Simulation summary

* Na4CuPdF8 (space group No. 2), (001)-plane biaxial strain: +2.4%: r2SCAN longest F–X distance (X = first-shell neighbor) 1.981 angstrom, strain perpendicular to the (001) plane -2.457 %
* Na5LiF6 (space group No. 12), -0.5% strain applied along the [100] axis: PBE longest F–X distance (X = first-shell neighbor) 2.384 angstrom, mean strain normal to the load axis 0.126 %
* Re2N3F3 (space group No. 5), +0.75% strain applied along the [001] axis: PBEsol longest F–X distance (X = first-shell neighbor) 2.074 angstrom, mean strain normal to the load axis -0.218 %
* Li2MnF5 (space group No. 15), +1% strain applied along the [010] axis: PBEsol (remark: not the ground state) longest F–X distance (X = first-shell neighbor) 2.255 angstrom, mean strain normal to the load axis -0.375 %
* NaCoZr2F11 (space group No. 12), +1% strain applied along the [010] axis: PBEsol longest F–X distance (X = first-shell neighbor) 2.506 angstrom, mean strain normal to the load axis -0.157 %
* GeF2 (space group No. 19), (100)-plane biaxial strain: -3%: rev-vdW-DF2 longest F–X distance (X = first-shell neighbor) 1.921 angstrom, strain perpendicular to the (100) plane 5.684 %
* Nb2O2F3 (space group No. 15), (001)-plane biaxial strain: +3%: PBEsol (remark: doubtful) longest F–X distance (X = first-shell neighbor) 2.130 angstrom
* PHF2 (space group No. 19), (001)-plane biaxial strain: +1%: r2SCAN+D3(BJ) longest F–X distance (X = first-shell neighbor) 1.611 angstrom, strain perpendicular to the (001) plane -0.168 %